Relaxed structures from a DFT study of these cases, among others:
- a bilayer of GaSe-type GaInS2 (S-In-Ga-S from the bottom) on GaSe-type GaInS2 (S-Ga-In-S from the bottom) in AbbA BaaB stacking; sites lettered from the bottom, anions in capitals
- a bilayer of GaSe-type GaInS2 (S-In-Ga-S from the bottom) on GaSe-type GaInS2 (S-Ga-In-S from the bottom) in AbbA CbbC stacking; sites lettered from the bottom, anions in capitals
- a bilayer of GaSe-type GaInS2 (S-In-Ga-S from the bottom) on GaSe-type GaInS2 (S-Ga-In-S from the bottom) midway between AbbA BaaB and AbbA CbbC stacking; sites lettered from the bottom, anions in capitals
- a bilayer of GaSe-type GaInS2 (S-In-Ga-S from the bottom) on GaSe-type GaInS2 (S-Ga-In-S from the bottom) in AbbA AccA stacking; sites lettered from the bottom, anions in capitals
- a bilayer of GaSe-type GaInS2 (S-In-Ga-S from the bottom) on GaSe-type GaInS2 (S-Ga-In-S from the bottom) sliding from AbbA BaaB to AbbA CbbC stacking; sites lettered from the bottom, anions in capitals
- a bilayer of GaSe-type GaInS2 (S-In-Ga-S from the bottom) on GaSe-type GaInS2 (S-Ga-In-S from the bottom) with its upper layer shifted 1/6 of the cell's long diagonal from AbbA AccA stacking; sites lettered from the bottom, anions in capitals
- a bilayer of GaSe-type GaInS2 (S-In-Ga-S from the bottom) on GaSe-type GaInS2 (S-Ga-In-S from the bottom) with its upper layer shifted 5/12 of the cell's long diagonal from AbbA AccA stacking; sites lettered from the bottom, anions in capitals
- a bilayer of GaSe-type GaInS2 (S-In-Ga-S from the bottom) on GaSe-type GaInS2 (S-Ga-In-S from the bottom) with its upper layer shifted 7/12 of the cell's long diagonal from AbbA AccA stacking; sites lettered from the bottom, anions in capitals

They can include metastable forms, forms that only their symmetry keeps from distorting, and reference structures, such as a clean host or a free molecule. Many lattices were held, and may come from another functional.

A free-standing sheet (2 Ga, 2 In and 4 S atoms), relaxed in r2SCAN+rVV10:
8
Lattice="3.2124 -1.8547 0 3.2124 1.8547 0 0 0 28" pbc="T T F"
S 0 0 7.235
Ga 2.142 0 8.258
In 2.142 0 10.876
S 0 0 12.141
S 0 0 15.859
In 4.283 0 17.124
Ga 4.283 0 19.742
S 0 0 20.765

A free-standing sheet (2 Ga, 2 In and 4 S atoms), relaxed in r2SCAN+rVV10 with the layers' lateral shift held:
8
Lattice="3.2124 -1.8547 0 3.2124 1.8547 0 0 0 28" pbc="T T F"
S 0.016 0 7.374
Ga 2.158 0 8.397
In 2.127 0 11.016
S 6.407 0 12.281
S 1.089 0 15.719
In 5.369 0 16.984
Ga 5.338 0 19.603
S 1.054 0 20.626

A free-standing sheet (2 Ga, 2 In and 4 S atoms), relaxed in r2SCAN+rVV10:
8
Lattice="3.2124 -1.8547 0 3.2124 1.8547 0 0 0 28" pbc="T T F"
S 0 0 7.548
Ga 2.142 0 8.57
In 2.142 0 11.189
S 0 0 12.453
S 2.142 0 15.547
In 0 0 16.811
Ga 0 0 19.43
S 2.142 0 20.452

A free-standing sheet (2 Ga, 2 In and 4 S atoms), relaxed in r2SCAN+rVV10 with the layers' lateral shift held:
8
Lattice="3.2124 -1.8547 0 3.2124 1.8547 0 0 0 28" pbc="T T F"
S 6.417 0 7.518
Ga 2.134 0 8.541
In 2.149 0 11.16
S 0.008 0 12.424
S 2.669 0 15.576
In 0.528 0 16.84
Ga 0.543 0 19.459
S 2.685 0 20.482

A free-standing sheet (2 Ga, 2 In and 4 S atoms), relaxed in r2SCAN+rVV10 with the layers' lateral shift held:
8
Lattice="3.2124 -1.8547 0 3.2124 1.8547 0 0 0 28" pbc="T T F"
S 6.422 0 7.492
Ga 2.139 0 8.515
In 2.145 0 11.134
S 0.002 0 12.398
S 3.21 0 15.602
In 1.067 0 16.866
Ga 1.074 0 19.485
S 3.215 0 20.508

A free-standing sheet (2 Ga, 2 In and 4 S atoms), relaxed in r2SCAN+rVV10 with the layers' lateral shift held:
8
Lattice="3.2124 -1.8547 0 3.2124 1.8547 0 0 0 28" pbc="T T F"
S 0.004 0 7.518
Ga 2.146 0 8.541
In 2.139 0 11.16
S 6.419 0 12.424
S 3.753 0 15.576
In 1.609 0 16.84
Ga 1.602 0 19.459
S 3.744 0 20.482

A free-standing sheet (2 Ga, 2 In and 4 S atoms), relaxed in r2SCAN+rVV10:
8
Lattice="3.2124 -1.8547 0 3.2124 1.8547 0 0 0 28" pbc="T T F"
S 0 0 7.552
Ga 2.142 0 8.575
In 2.142 0 11.194
S 0 0 12.457
S 4.283 0 15.543
In 2.142 0 16.806
Ga 2.142 0 19.425
S 4.283 0 20.448

A free-standing sheet (2 Ga, 2 In and 4 S atoms), relaxed in r2SCAN+rVV10 with the layers' lateral shift held:
8
Lattice="3.2124 -1.8547 0 3.2124 1.8547 0 0 0 28" pbc="T T F"
S 6.412 0 7.37
Ga 2.129 0 8.393
In 2.153 0 11.012
S 0.015 0 12.277
S 5.339 0 15.723
In 3.201 0 16.988
Ga 3.225 0 19.607
S 5.367 0 20.63

A free-standing sheet (2 Ga, 2 In and 4 S atoms), relaxed in rev-vdW-DF2:
8
Lattice="3.2338 -1.867 0 3.2338 1.867 0 0 0 28" pbc="T T F"
S 0 0 7.232
Ga 2.156 0 8.272
In 2.156 0 10.906
S 0 0 12.187
S 0 0 15.813
In 4.312 0 17.094
Ga 4.312 0 19.728
S 0 0 20.768

A free-standing sheet (2 Ga, 2 In and 4 S atoms), relaxed in rev-vdW-DF2 with the layers' lateral shift held:
8
Lattice="3.2338 -1.867 0 3.2338 1.867 0 0 0 28" pbc="T T F"
S 0.016 0 7.364
Ga 2.172 0 8.404
In 2.141 0 11.038
S 6.449 0 12.319
S 1.096 0 15.681
In 5.404 0 16.962
Ga 5.373 0 19.596
S 1.062 0 20.636

A free-standing sheet (2 Ga, 2 In and 4 S atoms), relaxed in rev-vdW-DF2:
8
Lattice="3.2338 -1.867 0 3.2338 1.867 0 0 0 28" pbc="T T F"
S 0 0 7.534
Ga 2.156 0 8.574
In 2.156 0 11.208
S 0 0 12.488
S 2.156 0 15.512
In 0 0 16.792
Ga 0 0 19.426
S 2.156 0 20.466

A free-standing sheet (2 Ga, 2 In and 4 S atoms), relaxed in rev-vdW-DF2 with the layers' lateral shift held:
8
Lattice="3.2338 -1.867 0 3.2338 1.867 0 0 0 28" pbc="T T F"
S 6.459 0 7.507
Ga 2.148 0 8.547
In 2.164 0 11.181
S 0.008 0 12.461
S 2.686 0 15.539
In 0.531 0 16.819
Ga 0.547 0 19.453
S 2.703 0 20.493

A free-standing sheet (2 Ga, 2 In and 4 S atoms), relaxed in rev-vdW-DF2 with the layers' lateral shift held:
8
Lattice="3.2338 -1.867 0 3.2338 1.867 0 0 0 28" pbc="T T F"
S 6.465 0 7.488
Ga 2.153 0 8.528
In 2.16 0 11.162
S 0.002 0 12.442
S 3.232 0 15.558
In 1.074 0 16.838
Ga 1.081 0 19.472
S 3.236 0 20.512

A free-standing sheet (2 Ga, 2 In and 4 S atoms), relaxed in rev-vdW-DF2 with the layers' lateral shift held:
8
Lattice="3.2338 -1.867 0 3.2338 1.867 0 0 0 28" pbc="T T F"
S 0.005 0 7.519
Ga 2.161 0 8.558
In 2.152 0 11.193
S 6.46 0 12.473
S 3.78 0 15.527
In 1.621 0 16.807
Ga 1.611 0 19.442
S 3.767 0 20.481

A free-standing sheet (2 Ga, 2 In and 4 S atoms), relaxed in rev-vdW-DF2:
8
Lattice="3.2338 -1.867 0 3.2338 1.867 0 0 0 28" pbc="T T F"
S 0 0 7.554
Ga 2.156 0 8.594
In 2.156 0 11.228
S 0 0 12.508
S 4.312 0 15.492
In 2.156 0 16.772
Ga 2.156 0 19.406
S 4.312 0 20.446

A free-standing sheet (2 Ga, 2 In and 4 S atoms), relaxed in rev-vdW-DF2 with the layers' lateral shift held:
8
Lattice="3.2338 -1.867 0 3.2338 1.867 0 0 0 28" pbc="T T F"
S 6.453 0 7.361
Ga 2.142 0 8.401
In 2.168 0 11.035
S 0.016 0 12.316
S 5.373 0 15.684
In 3.222 0 16.965
Ga 3.248 0 19.599
S 5.404 0 20.639

A free-standing sheet (2 Ga, 2 In and 4 S atoms), relaxed in optB86b-vdW:
8
Lattice="3.2249 -1.8619 0 3.2249 1.8619 0 0 0 28" pbc="T T F"
S 0 0 7.235
Ga 2.15 0 8.278
In 2.15 0 10.907
S 0 0 12.193
S 0 0 15.807
In 4.3 0 17.093
Ga 4.3 0 19.722
S 0 0 20.765

A free-standing sheet (2 Ga, 2 In and 4 S atoms), relaxed in optB86b-vdW with the layers' lateral shift held:
8
Lattice="3.2249 -1.8619 0 3.2249 1.8619 0 0 0 28" pbc="T T F"
S 0.018 0 7.364
Ga 2.168 0 8.407
In 2.134 0 11.036
S 6.43 0 12.321
S 1.094 0 15.679
In 5.39 0 16.964
Ga 5.357 0 19.593
S 1.057 0 20.636

A free-standing sheet (2 Ga, 2 In and 4 S atoms), relaxed in optB86b-vdW:
8
Lattice="3.2249 -1.8619 0 3.2249 1.8619 0 0 0 28" pbc="T T F"
S 0 0 7.527
Ga 2.15 0 8.57
In 2.15 0 11.199
S 0 0 12.484
S 2.15 0 15.516
In 0 0 16.801
Ga 0 0 19.43
S 2.15 0 20.473

A free-standing sheet (2 Ga, 2 In and 4 S atoms), relaxed in optB86b-vdW with the layers' lateral shift held:
8
Lattice="3.2249 -1.8619 0 3.2249 1.8619 0 0 0 28" pbc="T T F"
S 6.442 0 7.504
Ga 2.142 0 8.547
In 2.158 0 11.176
S 0.008 0 12.461
S 2.679 0 15.539
In 0.53 0 16.824
Ga 0.546 0 19.453
S 2.695 0 20.496

A free-standing sheet (2 Ga, 2 In and 4 S atoms), relaxed in optB86b-vdW with the layers' lateral shift held:
8
Lattice="3.2249 -1.8619 0 3.2249 1.8619 0 0 0 28" pbc="T T F"
S 6.447 0 7.48
Ga 2.147 0 8.523
In 2.154 0 11.153
S 0.002 0 12.438
S 3.223 0 15.562
In 1.071 0 16.847
Ga 1.078 0 19.477
S 3.228 0 20.52

A free-standing sheet (2 Ga, 2 In and 4 S atoms), relaxed in optB86b-vdW with the layers' lateral shift held:
8
Lattice="3.2249 -1.8619 0 3.2249 1.8619 0 0 0 28" pbc="T T F"
S 0.005 0 7.515
Ga 2.155 0 8.558
In 2.146 0 11.187
S 6.443 0 12.471
S 3.769 0 15.529
In 1.616 0 16.813
Ga 1.607 0 19.442
S 3.757 0 20.485

A free-standing sheet (2 Ga, 2 In and 4 S atoms), relaxed in optB86b-vdW:
8
Lattice="3.2249 -1.8619 0 3.2249 1.8619 0 0 0 28" pbc="T T F"
S 0 0 7.543
Ga 2.15 0 8.586
In 2.15 0 11.216
S 0 0 12.5
S 4.3 0 15.5
In 2.15 0 16.784
Ga 2.15 0 19.414
S 4.3 0 20.457

A free-standing sheet (2 Ga, 2 In and 4 S atoms), relaxed in optB86b-vdW with the layers' lateral shift held:
8
Lattice="3.2249 -1.8619 0 3.2249 1.8619 0 0 0 28" pbc="T T F"
S 6.435 0 7.361
Ga 2.135 0 8.404
In 2.163 0 11.033
S 0.017 0 12.319
S 5.358 0 15.681
In 3.212 0 16.967
Ga 3.24 0 19.596
S 5.39 0 20.639

A free-standing sheet (2 Ga, 2 In and 4 S atoms), relaxed in LDA:
8
Lattice="3.17 -1.8302 0 3.17 1.8302 0 0 0 27" pbc="T T F"
S 0 0 6.827
Ga 2.113 0 7.854
In 2.113 0 10.436
S 0 0 11.71
S 0 0 15.29
In 4.227 0 16.564
Ga 4.227 0 19.146
S 0 0 20.173

A free-standing sheet (2 Ga, 2 In and 4 S atoms), relaxed in LDA with the layers' lateral shift held:
8
Lattice="3.17 -1.8302 0 3.17 1.8302 0 0 0 27" pbc="T T F"
S 0.011 0 6.963
Ga 2.124 0 7.991
In 2.104 0 10.572
S 6.328 0 11.846
S 1.069 0 15.154
In 5.293 0 16.428
Ga 5.273 0 19.009
S 1.046 0 20.037

A free-standing sheet (2 Ga, 2 In and 4 S atoms), relaxed in LDA:
8
Lattice="3.17 -1.8302 0 3.17 1.8302 0 0 0 27" pbc="T T F"
S 0 0 7.161
Ga 2.113 0 8.188
In 2.113 0 10.771
S 0 0 12.044
S 2.113 0 14.956
In 0 0 16.229
Ga 0 0 18.812
S 2.113 0 19.839

A free-standing sheet (2 Ga, 2 In and 4 S atoms), relaxed in LDA with the layers' lateral shift held:
8
Lattice="3.17 -1.8302 0 3.17 1.8302 0 0 0 27" pbc="T T F"
S 6.332 0 7.134
Ga 2.105 0 8.162
In 2.121 0 10.744
S 0.008 0 12.017
S 2.634 0 14.983
In 0.521 0 16.256
Ga 0.536 0 18.838
S 2.649 0 19.866

A free-standing sheet (2 Ga, 2 In and 4 S atoms), relaxed in LDA with the layers' lateral shift held:
8
Lattice="3.17 -1.8302 0 3.17 1.8302 0 0 0 27" pbc="T T F"
S 6.336 0 7.104
Ga 2.11 0 8.131
In 2.118 0 10.713
S 0.003 0 11.987
S 3.167 0 15.013
In 1.052 0 16.287
Ga 1.06 0 18.869
S 3.174 0 19.896

A free-standing sheet (2 Ga, 2 In and 4 S atoms), relaxed in LDA with the layers' lateral shift held:
8
Lattice="3.17 -1.8302 0 3.17 1.8302 0 0 0 27" pbc="T T F"
S 0.003 0 7.142
Ga 2.117 0 8.17
In 2.111 0 10.752
S 6.335 0 12.025
S 3.703 0 14.975
In 1.587 0 16.248
Ga 1.582 0 18.83
S 3.695 0 19.858

A free-standing sheet (2 Ga, 2 In and 4 S atoms), relaxed in LDA:
8
Lattice="3.17 -1.8302 0 3.17 1.8302 0 0 0 27" pbc="T T F"
S 0 0 7.187
Ga 2.113 0 8.214
In 2.113 0 10.796
S 0 0 12.068
S 4.227 0 14.932
In 2.113 0 16.204
Ga 2.113 0 18.786
S 4.227 0 19.813

A free-standing sheet (2 Ga, 2 In and 4 S atoms), relaxed in LDA with the layers' lateral shift held:
8
Lattice="3.17 -1.8302 0 3.17 1.8302 0 0 0 27" pbc="T T F"
S 6.332 0 6.958
Ga 2.106 0 7.985
In 2.12 0 10.567
S 0.009 0 11.84
S 5.274 0 15.16
In 3.164 0 16.433
Ga 3.177 0 19.015
S 5.291 0 20.042

A free-standing sheet (2 Ga, 2 In and 4 S atoms), relaxed in r2SCAN+rVV10 with the layers' lateral shift held:
8
Lattice="3.2124 -1.8547 0 3.2124 1.8547 0 0 0 28" pbc="T T F"
S 3.209 1.839 7.439
Ga 2.138 -0.016 8.461
In 2.145 0.014 11.08
S 3.215 -1.837 12.345
S 3.21 0.446 15.655
In 1.067 0.45 16.92
Ga 1.074 0.48 19.539
S 3.215 0.479 20.561
